First-principles data

- ε-Ti2N [P42/mnm], neutral N vacancy, 24-atom cell, Ti-rich: revTPSS (remark: doubtful: it includes the strain energy of another functional's geometry) energy of formation 0.32 eV
- Sr4TaTi3O12 [Im-3m, cubic], neutral interstitial B atom, supercell of 40 atoms: DFT (PBEsol) density of electronic states g(E) within roughly 0.4 eV on either side of the Fermi level 0.219 states/eV per atom
- LaIrAs2 [R-3m, rhombohedral], neutral vacant Ir site, vs. pure elements, 32 atoms/cell: BEEF-vdW (remark: doubtful: it includes the strain energy of another functional's geometry) energy of formation 2.75 eV
- Nb2Ru3Al [P4/mmm, tetragonal], (110) surface, 8.7 Å thick film: hybrid DFT (HSE06) (remark: doubtful) density of electronic states g(E) within roughly 0.2 eV on either side of the Fermi level 0.363 states/eV per atom
- Sr2AuN [R-3m], (11-20) surface, 3.8 Å film: DFT (r2SCAN) theoretical lowest direct bandgap 1.028 eV
- Sr2Ta5O9 [P4/mmm, tetragonal], neutral vacant O site (site 1 of 4), supercell of 32 atoms: DFT (PBEsol) density of electronic states g(E) within roughly 0.4 eV on either side of the Fermi level 0.289 states/eV per atom
- MnAu7 [I4/mmm, tetragonal], neutral interstitial Mn, supercell of 32 atoms: DFT (PBEsol) density of electronic states g(E) within roughly 0.4 eV on either side of the Fermi level 0.385 states/eV per atom, spin polarisation in the vicinity of the Fermi level -3.67 %, total spin magnetic moment of the cell 3.985 Bohr magnetons, largest on-site spin moment 4.003 Bohr magnetons
- CsK2InBr4 [I4/mmm, tetragonal]: DFT (r2SCAN) (remark: doubtful: the cell and its end members may not have kept one structure) ΔH_mix relative to K3InBr4 (I4/mmm) and Cs3InBr4 (I4/mmm) 20.79 meV per atom
- CuIrS2 [P21/m], (010) surface, 12.5 Å film: vdW-DF2 theoretical VBM–CBM gap 0.25 eV
- LaYBi2 [R-3m, rhombohedral], (11-20) surface, 9.1 Å thick film: DFT (r2SCAN) IP 3.66 eV
- LiPVO4F [P-1, triclinic], Sn substitutional on P, 1 out of 4: DFT (r2SCAN) unit cell dimension a 5.174 angstrom, unit-cell edge length b 5.511 angstrom, unit-cell parameter c 7.418 angstrom, average distance from the dopant site to its 4 nearest neighbors 1.969 angstrom, volumetric strain based on volume per atom 3.790 %
- Sr2Au4ZnSi3 [C222], Sn substituting for Si (5-fold site), 1 in 9: SOGGA11 (remark: doubtful: it includes the strain energy of another functional's geometry) ΔE_sub -0.49 eV